First-principles data

* alpha-alumina, Mg-for-Al substitution paired with interstitial H, net spin 2 μB at charge +2 and 1 μB at charge +1: HISS (remark: it has rearranged away from the named sites; one charge is never the lowest (negative U); this method missed its lab check) transition level above valence band (+2/+1) 1.01 eV, transition level below conduction band (+2/+1) 8.44 eV
* initially bare W(110), after adding 14.2 F per nm², one impact of a neutral 15 eV Ar atom, incident along the normal, aimed at a point 0.1 Å from the highest atom, which is F, on a line that passes 0.08 Å from F 1.6 Å above the top and 1.37 Å from W at the top, slab at 0 K: r²SCAN molecular dynamics (remark: not checked against measurements; one trajectory, not a mean) kinetic energy of the reflected Ar 3.18 eV, share of its energy that the reflected Ar keeps 21.2 %, exit angle of the reflected Ar (from the normal) 30 degrees, scattering angle of the reflected Ar (from its incident direction) 150 degrees
* triclinic Ge4Se3S in P-1, Mo-for-Ge substitution, an ordered alloy, on the 2i site with 1 S + 2 Se neighbours at a mean 2.53 Å, with the pure elements as reservoirs: r²SCAN+rVV10 with HSE06 band edges (remark: not checked against measurements) formation energy with Fermi level in mid gap 0.99 eV, most stable charge with Fermi level in mid gap 0.00 e
* Ta diffusion along the coincidence interface of Cu(111) with β-Si3N4(0001), matched at 9:1 surface cells, rotated by 0°, Si3N4 strained by -0.3% and -0.3%: DFT (r2SCAN) (remark: this method missed its lab check; an idealized interface) activation energy including any defect formation (along [-101]) 1.36 eV, activation energy including any defect formation (along [1-21]) 1.36 eV, activation energy in the easiest direction minus the bulk's -0.52 eV, activation energy in the easiest direction minus the bulk's, plus the segregation energy -1.20 eV